Computed values

PdGaO$_{2}$ (11$\bar{2}$0) surface (R$\bar{3}$m, #166), 4.4 Å thick by hybrid DFT (HSE06) (remark: doubtful: it includes the strain energy of another functional's geometry) → E$_{surf}$ 1.33 J/m^2
Na$_{2}$ZnTiSSe$_{3}$ (Cm, #8) by DFT (r2SCAN) (remark: doubtful) → direction-averaged hole mass m$_{h}$ (harmonic mean) 0.994 m_0
Zr$_{4}$NbZn$_{3}$ (P4/mmm, #123), Na atom occupying a Zr lattice site ($\mathrm{Na_{Zr}}$) (next to 4 Nb, 4 Zn and 6 Zr), x_Na = 6.25% by SOGGA → density of states N(E) averaged over approximately E$_{F}$ ± 0.4 eV 0.873 states/eV per atom
MnFe2Ni3 (Amm2) by DFT (PBEsol) → net magnetic moment μ 1.51 μ_B/atom
Cs$_{3}$AuGe$_{4}$ (100) surface (Pmmn, #59), 10.7 Å thick by DFT (r2SCAN) → E$_{surf}$ 0.31 J/m^2
MgCd2S2Te (P3m1), As substituting for S (next to 1 Cd and 3 Mg), 1 in 18 by DFT (r2SCAN) (remark: doubtful) → substitution energy 2.35 eV
ordered Hf$_{2}$In$_{0.5}$Ga$_{0.5}$N (P$\bar{6}$m2, #187) by DFT (PBEsol) → ΔE$_{f}$ -1.18 eV atom⁻¹
Pd$_{2}$In$_{3}$ (P$\bar{3}$m1, #164), Nb atom occupying a Pd lattice site ($\mathrm{Nb_{Pd}}$), x_Nb = 8.33% by hybrid DFT (HSE06) → density of states N(E) averaged over approximately E$_{F}$ ± 0.4 eV 0.292 states/eV per atom
ScBN2 (P3m1), (11-20) surface, 6.1 Å film by DFT (r2SCAN) → E$_{vac}$ − E$_{VBM}$ 2.82 eV
Cs2Fe2IBr5 (Cm) by hybrid DFT (HSE06) → highest spin moment of any atom 3.529 μ_B
V3S2, sheet by DFT (r2SCAN) → density of states N(E) averaged over approximately E$_{F}$ ± 0.4 eV 0.728 states/eV per atom
ZnTe, Ru atom occupying a Zn lattice site ($\mathrm{Ru_{Zn}}$), 1/16 substitution by DFT (r2SCAN) → substitution energy 2.95 eV
CdAl$_{4}$As$_{4}$Se (R3m, #160), Te atom occupying an As lattice site ($\mathrm{Te_{As}}$) (site 1 of 4), 1/16 substitution by DFT (r2SCAN) → substitution energy 1.24 eV
FeCo$_{4}$Pt (P6/mmm, #191) by DFT (PBEsol) → computed bandgap energy 0.00 eV
Mg$_{5}$IrPd$_{4}$ (P4/mmm, #123), Pt atom occupying an Ir lattice site ($\mathrm{Pt_{Ir}}$), 1/4 substitution by HSE12 → density of states N(E) averaged over approximately E$_{F}$ ± 0.4 eV 0.200 states/eV per atom
Ca3Ni2Zn2Sb4 (P-3m1), Cu substituting for Zn, 1 in 6 by hybrid DFT (HSE06) → density of states N(E) averaged over approximately E$_{F}$ ± 0.4 eV 0.409 states/eV per atom
ordered PbS$_{0.2}$Te$_{0.8}$ (R$\bar{3}$m, #166) by DFT (LDA) → computed bandgap energy 0.55 eV
HfPt$_{4}$In (P2$_{1}$/m, #11), neutral In on the Hf site ($\mathrm{In_{Hf}}$), 24-atom host supercell, chemical potentials taken from the elemental phases by DFT (r2SCAN) → defect formation enthalpy ΔH$_{f}$ 2.58 eV
SrScSb (P4/nmm, #129), Mg atom occupying a Sc lattice site ($\mathrm{Mg_{Sc}}$), 1/8 substitution by PET-OMat-S (machine-learned potential) → substitution energy 0.49 eV
beta1-Ni$_{3}$Si, Pt atom occupying a Si lattice site ($\mathrm{Pt_{Si}}$), 1/8 substitution by DFT (PBEsol) → density of states N(E) averaged over approximately E$_{F}$ ± 0.4 eV 0.929 states/eV per atom
CsNaCdO$_{2}$ (C2/c, #15) by evGW@r2SCAN → computed bandgap energy 3.48 eV
CaMnRhP$_{2}$ (100) surface (I$\bar{4}$m2, #119), 3.9 Å thick by DFT (r2SCAN) → highest spin moment of any atom 3.729 μ_B
ordered ZrTa$_{0.5}$Nb$_{0.5}$Ge (Immm, #71) by DFT (LDA) → density of states N(E) averaged over approximately E$_{F}$ ± 0.4 eV 0.523 states/eV per atom
BaAu$_{3}$Ga$_{2}$ (P6/mmm, #191), In atom occupying an Au lattice site ($\mathrm{In_{Au}}$), 1/18 substitution by HSEsol → density of states N(E) averaged over approximately E$_{F}$ ± 0.4 eV 0.360 states/eV per atom
W$_{3}$S$_{4}$TeSe (Imm2, #44) by rev-vdW-DF2 → density 8.098 g cm⁻³, mean distance to the closest neighbouring atom 2.482 Å, length of lattice vector a 3.246 Å, b lattice parameter 39.92 Å, cell length c 5.609 Å, average distance d$_{avg}$ from Se to the 3 nearest atoms 2.525 Å
Sc$_{3}$ZnN (Imma, #74), Mo atom occupying a Sc lattice site ($\mathrm{Mo_{Sc}}$) (13-fold site), x_Mo = 16.7% by DFT (PBEsol) → length of lattice vector a 6.093 Å, b lattice parameter 8.405 Å, cell length c 6.112 Å, average distance from the dopant site to its 2 nearest neighbors 2.116 Å, ΔV$_{atom}$/V$_{atom}$ -4.189 %
Cd$_{2}$HgS$_{2}$Te (I$\bar{4}$m2, #119), Au atom occupying a Cd lattice site ($\mathrm{Au_{Cd}}$), 1/10 substitution by DFT (PBEsol) (remark: doubtful) → total magnetic moment per cell 0.211 μ_B, highest spin moment of any atom 0.034 μ_B
GaP (001) surface (P4$_{2}$/mnm, #136), 7.7 Å thick by hybrid DFT (HSE06) → electron affinity (EA) 3.75 eV [experiment: GaP (cubic, F-43m): electron affinity 4 eV]
TiFe$_{2}$In (110) surface (P4/mmm, #123), 6.4 Å thick by PBEsol+DMFT → long-time d-shell moment in the paramagnet (maximum over sites) 1.267 μ_B, largest instantaneous d-shell magnetic moment 2.096 μ_B, m*/m$_{band}$ 2.297
Cu$_{2}$GeS$_{2}$Se (010) surface (Imm2, #44), 22.4 Å thick by HISS → electron affinity (EA) 4.41 eV
CoCu2 (I4/mmm), (001) surface, 22.0 Å film by MEAM (force field) → E$_{surf}$ 1.39 J/m^2
ZrRuIrRh (Pmmm, #47) by MACE-MPA-0 (machine-learned potential) → mixing enthalpy with respect to P4/mmm ZrRuIr$_{2}$ and P4/mmm ZrRuRh$_{2}$ -1.107 meV atom⁻¹